Calculated properties

Task: estimate the HISS result for C49 TiSi₂ ((100) plane strained biaxially by +2%).
Answer: density of states within about 0.2 eV of the Fermi level 0.185 states/eV per atom, energy relative to the unstrained cell 10.66 meV/atom and mean in-plane stress, positive in tension 6.007 GPa

Q: What does SG4 give for Nb₈Pd (I4/mmm)?
A: The density of states within about 0.2 eV of the Fermi level is 0.873 states/eV per atom.

Q: What does WC give for CaZnLaAg (P4mm)?
A: The density of states within about 0.2 eV of the Fermi level is 0.824 states/eV per atom.

Q: What does r²SCAN give for PdZnAgCu (P4mm)?
A: The density of states within about 0.2 eV of the Fermi level is 0.311 states/eV per atom, the mean Fermi velocity is 8.238 10⁵ m/s, the Drude plasma energy (mean over directions) is 7.248 eV, the Drude plasma energy (in the basal plane) is 7.195 eV, the Drude plasma energy (along c) is 7.353 eV and the resistivity times mean free path, ρλ (mean over directions) is 9.215 10⁻¹⁶ Ω m².

Q: What does HSE give for SrZn₂Y (Fm3̄m)?
A: The density of states within about 0.2 eV of the Fermi level is 0.597 states/eV per atom, the mean Fermi velocity is 5.419 10⁵ m/s, the shear modulus (Hill average) is 25.89 GPa, the Young's modulus (Hill average) is 63.92 GPa, the elastic constant C11 is 65.86 GPa and the elastic constant C12 is 27.21 GPa.

Q: What does WC give for Cu₅Ag (F4̄3m)?
A: The density of states within about 0.2 eV of the Fermi level is 0.328 states/eV per atom.

Task: estimate the r²SCAN result for hcp Ti ([112̄0], [11̄00] shear strain component = +1.5%).
Answer: density of states within about 0.2 eV of the Fermi level 0.942 states/eV per atom, mean Fermi velocity 3.091 10⁵ m/s, energy relative to the unstrained cell 0.690 meV/atom and shear stress 0.786 GPa

Task: estimate the optPBE-vdW result for SrPbCu₂O₂Se₂ (P3m1) (in the SrPbCu₂O₂S₂ lattice).
Answer: density of states within about 0.2 eV of the Fermi level 0.801 states/eV per atom

Q: What does HSE give for MgIr₂Ga (P4/mmm) ((100) plane strained biaxially by -1.5%)?
A: The density of states within about 0.2 eV of the Fermi level is 0.203 states/eV per atom, the mean Fermi velocity is 11.37 10⁵ m/s, the energy relative to the unstrained cell is 8.631 meV/atom and the mean in-plane stress, positive in tension is -6.769 GPa.

Task: estimate the mBEEF result for BaTaRuAs₂ (I4̄m2).
Answer: density of states within about 0.2 eV of the Fermi level 0.468 states/eV per atom

Q: What does LDA give for ZrAgCu₄ (F4̄3m)?
A: The density of states within about 0.2 eV of the Fermi level is 0.547 states/eV per atom.

Task: estimate the GGA-PBEsol result for B2 LuPd.
Answer: density of states within about 0.2 eV of the Fermi level 0.537 states/eV per atom, mean Fermi velocity 8.028 10⁵ m/s, shear modulus (Hill average) 41.71 GPa, Young's modulus (Hill average) 111.4 GPa, elastic constant C11 162.1 GPa and elastic constant C12 87.86 GPa